formula & space group & case & method & remark & result \\
\hline
(100) slab in vacuum with 8 cation layers cleaved from bulk rock-salt ZnO (space group Fm-3m) & - & 2×2 slab model with a 36 Å² cross section, 2 H2O added to each of its two faces & r2SCAN+rVV10 & not checked against measurements; sensitive to the arrangement of H; the k-mesh can miss a band edge & electron affinity from the bulk CBM, averaged over both surfaces 3.62 eV \\
tetragonal Al3Ru2 & No. 139 & copper diffusing by the vacancy mechanism, substituting for Al, as a complex with a vacant Al site & PBEsol on r2SCAN geometries & not checked against measurements; an upper bound; activation energies built on it missed their lab check & migration barrier within the (001) plane 0.83 eV; upper bound on the 3D migration barrier 2.43 eV; highest saddle-point energy for solute jumps, relative to the most stable solute–vacancy pair 0.41 eV \\
CH3CH2I adsorbed on the Ru(0001) surface precovered with 9.8 × 10^14 CO/cm² & - & surface cell area 1.02 nm² & rev-vdW-DF2 & this method missed its lab check on clean surfaces & adsorbate binding energy (negative = attractive) -1.37 eV; weakening of adsorption relative to the clean surface (positive if weaker) 0.06 eV \\
an O vacancy in amorphous SnO2 & - & mean over 3 sites with 2 Sn around the O site & HSE06 & a learned potential made the glass; not checked against measurements & Ea,min (single vacancy hop, q = +2) 1.11 eV \\
2H-MoTe2 & - & bromine substituting for tellurium & HSE06 & this method missed its lab check & most positive thermodynamically stable charge state 1 e; minimum stable charge state -1 e \\
C on Ga's site with added H near the interface of Al2O3 on GaN(0001) & - & Al2O3/GaN interface 1, gallium-polar (0001) orientation of the GaN, 5.9 Å into the GaN & HSE06 & one site in one model; not checked against measurements & energy released on binding a free H atom, with the defect in charge state 0 both before and after 3.52 eV; H removal energy referenced to the free atom at EF = Ev + Eg of GaN (positive if bound) 3.47 eV \\
cubic Cu & No. 225 & Au impurity on the (111) surface, surface: unreconstructed (557), step type: A, terrace width: 12.4 Å, step length per Au: 7.6 Å, substitution site: mid-terrace Cu (top layer) & PBEsol & converged only to about 0.04 eV & work-function shift Δφ with respect to the clean surface 0.05 eV \\
tetragonal SrTiO3 & I4/mcm & Cr on Ti's site, charge +1, spin 1/2, about C1 symmetry, nucleus: Cr with 6 O at 1.75 to 2.11 Å, part of the defect and with the most spin & r2SCAN on HSE06 geometries & some of the distortion may be the host's own & net spin within the atom's Voronoi cell 1.008 electrons \\
gas-phase silyl-transfer TS leading from the reactants VOCl3 and SiHCl3 to the products VO(SiCl3)Cl2 and HCl & - & singlet-state reaction & ωB97X-D3(BJ) & - & H···Cl separation in the nascent bond 1.43 Å; Mayer bond order between the bond-forming H and Cl atoms 0.56 \\
Ga-on-Si substitution near the SiO2/polar GaN interfaces & - & 3.5 Å deep in a-SiO2 on Ga-face GaN (0001), interface 1, 4 O neighbours & HSE06 & one site in one model; shallow levels aren't counted & equilibrium charge state with EF = E_VBM of GaN 0.00 e; thermodynamically stable charge state at EF = E_CBM in GaN -1 e \\
reaction MoO(acac)2(OH)* + H* → MoO(acac)2* + H2O* on Mo(111) & - & acac: acetylacetonate & harmonic transition-state theory on RPBE//rev-vdW-DF2 & the barrier may be far too high, as the path may not begin at the reactant's lowest pose; only an estimate, as no saddle converged & log₁₀(k_−1/s⁻¹), reverse step, per site with θ = 1 for each reacting adsorbate, T = 300 °C -7.0 \\
GaP & - & tin substituting for phosphorus, μ_tot(q = 0) = 1 μB, μ_tot(q = -1) = 0 μB & DD-r2SCAN & - & offset ΔQ of the potential energy curve minima for charge states 0 and -1 1.87 amu^½ Å; maximum atomic displacement between charge states 0 and -1 0.10 Å \\